Calculated properties

hydroxylated α-Al2O3(0001), with 15.3 bridging OH per nm², C atom (in a molecule with no bond to the surface; bonded to H, 2 C and Zr; one of 5 alike) of intact adsorbed ZrCp(NMe2)3, coverage 0.73 per nm² | r2SCAN on r2SCAN+rVV10 geometries | net Bader charge of the carbon atom in the ground state -0.22 e | QTAIM charge of C in the presence of the core hole, including the hole's charge -1.28 e | ΔN_Bader of the adsorbate (core-hole state minus ground state, overestimates charge transfer) 0.06 | max–min spread in initial-state C 1s chemical shifts among like atoms 0.26 eV